Calculated properties

Zr3Ni2Si3 (zirconium nickel silicide) [No. 63] by r²SCAN → bulk modulus B0 168 GPa